amorphous HfO₂/amorphous SiO₂ stack sandwiched between TiN(001) electrodes with 1.7 additional oxygen atoms/nm², interstitial H (3.2 Å into the electrode from the electrode's outer plane against the amorphous HfO2; nearest its centre are H at 0.0 Å, Ti at 1.8 Å and Ti at 1.8 Å) in a stack by PBEsol on r2SCAN geometries (remark: atoms' shifts narrowly missed their lab check; one small model of the interface; the stack has a lower, rebuilt form) → initial-state Ti 2p binding-energy shift caused by the defect (mean over 3 atoms 1.8 Å from the defect's centre) -0.04 eV, initial-state Ti 2p binding-energy shift caused by the defect (one atom 1.9 Å from the defect's centre) 0.02 eV, initial-state N 1s binding-energy shift caused by the defect (mean over 3 atoms 2.0 Å from the defect's centre, the lower in value of 2 sorts there) -0.03 eV, initial-state N 1s binding-energy shift caused by the defect (one atom 2.0 Å from the defect's centre, the higher in value of 2 sorts there) 0.02 eV, initial-state N 1s binding-energy shift caused by the defect (one atom 3.4 Å from the defect's centre) -0.03 eV, initial-state N 1s binding-energy shift caused by the defect (mean over 5 atoms 3.5 Å from the defect's centre) -0.03 eV
orthorhombic Hf₀.₅Zr₀.₅O₂ slab between the (111) surfaces of two TiN electrodes, O vacancy (1.4 Å outside the electrode's outer plane that the polarization points away from; nearest its centre are Ti at 2.0 Å, Hf at 2.1 Å and Ti at 2.2 Å) in a stack by PBEsol on r2SCAN geometries (remark: atoms' shifts narrowly missed their lab check; one small model of the interface; the stack's own moments are left out) → initial-state Ti 2p binding-energy shift caused by the defect (one atom 2.0 Å from the defect's centre) -0.24 eV, initial-state Hf 4f binding-energy shift caused by the defect (one atom 2.1 Å from the defect's centre) -0.13 eV, initial-state Ti 2p binding-energy shift caused by the defect (one atom 2.2 Å from the defect's centre) -0.26 eV, initial-state Ti 2p binding-energy shift caused by the defect (one atom 2.4 Å from the defect's centre) -0.15 eV, initial-state Hf 4f binding-energy shift caused by the defect (one atom 2.5 Å from the defect's centre) -0.26 eV, initial-state O 1s binding-energy shift caused by the defect (mean over 2 atoms 2.7 Å from the defect's centre) 0.09 eV